Simulation summary

rev-vdW-DF2 predicts that the surface dissociation step CNH* + * → CN* + H* on Co/Si-terminated CoSi(100) (remark: not checked against measurements) has a reaction energy for separately adsorbed reactants and products of 0.38 eV. LAK on r²SCAN geometries predicts that an O atom (bonded to 1 In, 1 Ga and 2 Zn; 3.56 Å from the defect) at an O vacancy holding one H (charge -1; as H on metal; the missing O was bonded to 3 In; nearest metals In at 1.9 Å, In at 2.0 Å, In at 2.2 Å, Zn at 3.0 Å and In at 3.1 Å) in InGaZnO4 (amorphous) (remark: such values missed their lab check; a learned potential made the glass; it may ionize in a larger cell; metals trap two of the electrons, and in HSE06 such forms are almost never as stable as charge +1; the sign means little, as η is near 1) has a C_Q (e²qQ/h) of ¹⁷O of 1.11 MHz. transition-state theory on r²SCAN+rVV10 gives the reaction Mo(cht)(CO)3 → Mo(cht)(CO)3* (between the inhibitors; Mo(cht)(CO)3 = tricarbonyl(cycloheptatriene)molybdenum) at a full inhibitor layer of bis(dimethylamino)dimethylsilane (bound by SiMe2(NMe2)2 → SiC6H17N2* + ½ H2; 2.0 per nm²) on bare Mo(110) (1.54 nm² cell, gas at 10 Pa) (remark: not checked against measurements; from a constrained structure, not a true saddle; the inhibitors move aside, over an unknown barrier; the top may be a constrained point on the way into the layer; with estimated vibrations) a log10 of the prefactor of the reaction from the adsorbed state in s⁻¹ at 250 °C of 10.7 and a log10 of the forward rate constant from the adsorbed state (s⁻¹) at 250 °C of 1.7. rev-vdW-DF2 gives the band of the rock of NH2 bonded to Si (the 2nd highest in wavenumber of 3 such; one mode per cell) at the reacting site after the step N-H* + Hf(NEtMe)4 → N-Hf(NEtMe)3* + HNEtMe on (0001) surface of β-Si3N4 bearing 6.0 NH2 and 6.0 NH per square nanometer (1.5 nm² cell) (remark: such values missed their lab check in r2SCAN+rVV10; the product may have lower forms; less sure, as it couples to atoms that were held) an ω_harm of 838 cm^-1. B3LYP-D4/C-PCM with no outer waters predicts that aqueous-phase [TeO(HO2)3(OH)2]− (octahedral, singlet, ligand bound by 3 O, protonated at O ×3; ligand, in any protonation state: peroxide) has a shortest Te–O bond distance to the ligand of 2.073 Å, a longest bond length from Te to the ligand's O of 2.090 Å, a Te–oxo bond length of 1.858 Å and a bond length R(Te–OH) of 1.983 Å. optB88-vdW//r²SCAN+rVV10 predicts that a full inhibitor layer of butylphosphonic acid (bound by BuPO3H2 → PC4H10O3* + ½ H2) on clean (0001) surface of cobalt (1.47 nm² cell, 5.4 molecules per nm²) (remark: r2SCAN+rVV10 missed its lab check on layers' densities and losses) has an average reaction energy per molecule of -1.99 eV and a reaction energy of putting back the most weakly held molecule of -1.92 eV. r²SCAN + Landauer transport gives Ir substituting for Al at the asymmetric 52.2° grain boundary (3 -4 0)/(2 -11 10) (Σ75) in CsCl-type IrAl (lowest arrangement found, 1.49 antisite atoms per nm²) (remark: this method missed its lab check on pure metals' clean boundaries; includes any change in the boundary's own structure; a lower structure may exist; may not be converged) a solute contribution to the specific grain boundary resistance of -0.83 fΩ m². scalar-relativistic r²SCAN gives a pair of neutral Sb and Pt atoms in vacuum (lowest electronic state found, relative to the separate atoms) (remark: not checked against measurements; lacks spin-orbit coupling, which matters here) a V(r = 1.2 Å) of 132.7 eV, a V(r = 1.3 Å) of 84.48 eV, a V(r = 1.4 Å) of 53.41 eV, a V(r = 1.5 Å) of 32.52 eV, a V(r = 1.6 Å) of 18.94 eV and a V(r = 1.8 Å) of 4.485 eV. PW6B95-D3(BJ)//ωB97X-D3(BJ) predicts that the vapor-phase conversion of RuOF4 and AlH3 into RuH(O)F3 and AlH2F by exchange of ligands (remark: not checked against measurements; a species has a lower, rearranged form) has an enthalpy of reaction at 298 K of -222.7 kJ mol⁻¹. r²SCAN+rVV10 gives the reaction WCl5 → WCl4* + Cl* (dissociative adsorption) on clean ruthenium (0001) surface (1.01 nm² cell) (remark: not checked against measurements; other bonds change too) an E_rxn (product vs. separated reactants) of -6.01 eV. r²SCAN+rVV10 gives tetragonal (P42/nmc) ZrO2 with Ba on 6.25% of the cation sites and W on 6.25% of the cation sites (stress-free, one quasi-random Zr28Ba2W2O64 cell) (remark: the tetragonal cell is distorted, and is tetragonal only on average) an effective coordination number of barium of 7.9, a mean interatomic distance from Ba to its bonded neighbors of 2.560 Å, an effective coordination number of zirconium of 6.5, a mean interatomic distance from Zr to its bonded neighbors of 2.147 Å, an effective coordination number of tungsten of 4.6 and a mean interatomic distance from W to its bonded neighbors of 1.857 Å. HSE06 ΔSCF on r²SCAN+rVV10 geometries predicts that an N atom (in C8H21HfN2O; bonded to 2 C and Hf; one of 2 alike) of the adsorbed product of the step O-Hf(NEt2)3* + H2O → O-Hf(NEt2)2(OH)* + HNEt2 (earlier: Hf(NEt2)4 binds at O-H and loses NEt2 as HNEt2) on silanol-terminated SiO2 (α-cristobalite, (101) face) with 4.9 single ≡Si–OH sites per nm² (coverage 0.61 per nm²) (remark: not checked against measurements; the product may have lower forms) has a core-level N 1s binding-energy shift (relative to N bonded to 2 C and Hf in gaseous Hf(NEt2)4) of 0.09 eV. rev-vdW-DF2 predicts that *IrH(CO) → *Ir(CO) + *H over Ir(111) has an Ir-H separation at the saddle point for the dissociating bond of 2.94 Å, an imaginary frequency of the transition state (magnitude, rigid slab) of 379 cm^-1, a net atomic Bader charges summed over the adsorbate in the transition state of -0.06 e and a zero-point vibrational energy correction to the forward reaction barrier of -0.07 eV. RPBE-D3//r²SCAN+rVV10 gives TiCl4 adsorbed on tetragonal SrTiO3(001) with a hydroxylated SrO termination carrying 3.3 OH shared between two Sr atoms and 3.3 lattice OH per square nanometre (coverage 0.83 per nm², intact) (remark: not checked against measurements; the real surface's reconstruction is left out; the surface is metastable, as it has a lower form; a bond of the surface opens) an E_ad (negative values indicate attraction to the surface) of -2.99 eV. HSE06 gives paolovite (Pd2Sn) (r2SCAN structure, axes b < a < c) a ballistic conductance per unit area across the (111) plane of 0.555 ×10¹⁵ S/m². DD-r²SCAN gives the In_Si–B_Si complex in diamond cubic silicon (net spin 1 μB at charge -1 and 0 μB at charge -2) (remark: the pair isn't bound at some charges; such barriers missed their lab check, and real ones can be far lower) a classical barrier for electron capture at charge state -1 (configuration-coordinate diagram) of 0.15 eV, a Marcus activation energy for electron capture by the defect in charge state -1 of 0.21 eV and an E_b (Marcus), hole capture, q = -2 of 0.40 eV. PBEsol on r²SCAN geometries predicts that shear displacement of 1/6[11-2] across the (111) slip plane in cubic GaAs (gallium arsenide) in No. 216 (in the glide set, beside an intrinsic fault, as in twinning) (remark: not checked against measurements) has a γ_us (normal relaxation only, referenced to perfect crystal) of 1321 mJ/m² and a generalized stacking fault energy (GSFE) at the end of the slip path, referenced to the perfect crystal, relaxed only normal to the fault plane of 44.2 mJ/m². r²SCAN ΔSCF on r²SCAN+rVV10 geometries predicts that a C atom (bonded to H and 2 C; C-C 1.41 Å; one of 3 alike) of intact adsorbed MgCp2 on a-Al2O3 (7.2 OH/nm²) (coverage 0.90 per nm²) (remark: not checked against measurements; one small patch, and a learned potential made the glass; the surface is metastable, as it has a lower form; partly dissociated, with a bond stretched by over 18%; a bond of the surface opens) has a C 1s binding energy shift relative to C bonded to H, 2 C and Mg in gas-phase MgCp2 of -2.12 eV, an initial-state part of the C 1s shift (relative to C bonded to H, 2 C and Mg in gaseous MgCp2) of -1.17 eV and a final-state (screening) part of the C 1s shift (relative to C bonded to H, 2 C and Mg in gaseous MgCp2) of -0.95 eV. PBEsol on HSE06 geometries gives a Si_i center in 4H-silicon carbide in No. 186 (4H polytype, charge +3, spin 1/2, about C3v symmetry) (remark: this charge is never the stable one) a total carbon spin population of 0.41 electrons and a total silicon spin population of 0.59 electrons. scalar-relativistic ωB97M-V predicts that a pair of neutral Ni and Nb atoms in vacuum (lowest electronic state found, relative to the separate atoms) (remark: not checked against measurements) has a V(r = 2 Å) of -1.203 eV. LAK on r²SCAN geometries gives a Ga atom (bonded to 5 O; 3.80 Å from the defect) at an O vacancy holding one H (charge -1; as H on metal; the missing O was bonded to 3 Ga; nearest metals Ga at 1.5 Å, Ga at 1.7 Å, Ga at 2.2 Å, Ga at 2.9 Å and Ga at 3.4 Å) in Ga2O3 (amorphous) (remark: such values missed their lab check; a learned potential made the glass; metals trap two of the electrons, and in HSE06 such forms are almost never as stable as charge +1; includes a lasting rearrangement of the glass) a ⁷¹Ga quadrupolar coupling constant C_Q of 17.1 MHz. r²SCAN on HSE06 geometries predicts that an O_N center in wurtzite aluminum nitride in No. 186 (charge 0, spin 1/2, about Cs symmetry, nucleus: Al with 3 N at 1.88 to 1.94 Å and 1 O at 2.03 Å, with the most spin, mean of 2 alike) (remark: this charge is never the stable one) has a ²⁷Al quadrupolar coupling constant of 9.41 MHz and a net spin within the atom's Voronoi cell of 0.194 electrons. r²SCAN+rVV10 predicts that wurtzite GaN with Mg on 6.25% of the cation sites and Mo on 2.08% of the cation sites (stress-free, one quasi-random Ga44Mg3MoN48 cell) (remark: not checked against measurements) has a static dielectric constant perpendicular to c at fixed strain of 10.13 and an ε_zz (static, z ∥ c) at constant strain of 11.51. r²SCAN+rVV10 gives tetragonal (P42/nmc) HfO2 with La on 6.25% of the cation sites and Ta on 6.25% of the cation sites (clamped to the polar phase's (001) plane at -2% biaxial strain, in its own lowest orientation, one quasi-random Hf28La2Ta2O64 cell) (remark: the tetragonal cell is distorted, and is tetragonal only on average) an effective coordination number of lanthanum of 7.7, a mean interatomic distance from La to its bonded neighbors of 2.402 Å, an effective coordination number of hafnium of 6.3, a mean interatomic distance from Hf to its bonded neighbors of 2.114 Å, an effective coordination number of tantalum of 5.2 and a mean interatomic distance from Ta to its bonded neighbors of 1.957 Å. r²SCAN+rVV10//rev-vdW-DF2 predicts that Rh(CH2CHCH2)(CO)2* on the Si-terminated RhSi(011) surface (MnP structure type, axes b < a < c) (remark: the same calculation in rev-vdW-DF2 missed its lab check) has an adsorption energy, with more negative values meaning stronger binding of -3.15 eV and an E_f (vs. Rh(s), CH4(g), H2O(g), H2(g)) of 5.46 eV. HISS + transition-state theory with a kT/h prefactor gives near-interfacial V_O in an amorphous HfO2/In3GaZn2O8 bilayer, both layers amorphous (5.1 Å into the amorphous HfO2 from interface 1, total charge +2, reaction: H in the O vacancy + H on a nearby anion → the vacancy + H2) (remark: one path at one site in one model; the reactants have a lower arrangement; not checked against measurements) a base-10 logarithm of the zero-point-corrected forward rate in s⁻¹ at 125 °C of 6.2 and a base-10 logarithm of the zero-point-corrected forward rate in s⁻¹ at 400 °C of 9.2. r²SCAN gives SnO2 (P42/mnm) with Nb on 4.17% of the Sn sites (1.1×10²¹ cm⁻³) (periodic array of neutral dopants, at the undoped r2SCAN lattice) (remark: the same calculation in HSE06 missed its lab check; dopant states pin the Fermi level, so the carrier count is an estimate) a SOC-induced change in the optical effective mass (undoped host, rigid-band approximation, same electron concentration) of 0.0 %. r²SCAN on r²SCAN+rVV10 geometries gives a surface Ti atom (bonded to 7 Si, and to O and C of the adsorbate; 0.1 Å above the adsorbate-free surface's top heavy atom) beside intact adsorbed CoCp(CO)2 on clean C54 TiSi2(001) surface (coverage 0.64 per nm²) (remark: the thin slab distorts; the surface is metastable, as it has a lower form; at best metastable, as a reacted form is lower; a bond of the surface opens) an initial-state Bader charge of Ti (no core hole) of 1.36 e and a Ti Bader charge (core-hole state, incl. hole charge) of 0.96 e. ωB97M-V/C-PCM//B3LYP-D4 predicts that water-induced In–P bond scission in aqueous In(OH)2(H2O)-PH2 (a molecular model of InP) (no further explicit waters, etchant at 1 mol/L, hydrolysis) (remark: this method missed its lab check; includes the metal's uptake of water; the metal may hold too few waters) has a Gibbs free energy of association of the separated reactants into the reactant complex at 25 °C of -1.4 kJ mol⁻¹, a free energy of activation (ΔG‡) measured from the separate reactants for In-P bond rupture accompanied by In-O bond formation and hydrogen transfer at 25 °C of 134.6 kJ mol⁻¹ and a product-complex free energy at 25 °C, referenced to the free reactants of 50.1 kJ mol⁻¹. r²SCAN+rVV10 gives the etch step (*Ge)2GeCl2 + Cl(g) → (*Ge)GeCl3 + *Ge• (Cl• breaking the Ge-Ge back bond; once the site has reacted with 1 Cl2) on Ge(100)-(2×1), with one Cl on each dimer atom (1.28 nm² cell) (remark: includes the strain of a crowded layer) a zero-point correction to the activation barrier from the adsorbed state of 0.00 eV. r²SCAN ΔSCF on r²SCAN+rVV10 geometries gives a surface Hf atom (bonded to 6 O, and to N of the adsorbate; 1.5 Å below the adsorbate-free surface's top heavy atom) beside intact adsorbed HfCp(NMe2)3 on monoclinic HfO2(-111) hydroxylated to 2.3 bridged and 2.3 terminal OH groups/nm² (coverage 0.76 per nm²) (remark: its lab check passed, but had no case like this; its calibration, in a metal, may not carry over; less sure for a transition metal in a compound) a binding energy E_b of the hafnium 4f7/2 level with respect to the vacuum level of the surface without adsorbates (calibrated to one measured line) of 21.45 eV. LDA gives wurtzite-structure Al0.75Sc0.25N with 8.33% of its cation sites occupied by La ((0001) film at +3% biaxial strain, one quasi-random Al32Sc12La4N48 cell) (remark: the same calculation in r2SCAN+rVV10 missed its lab check) a thickness-mode electromechanical coupling coefficient kt² of 32.5 %.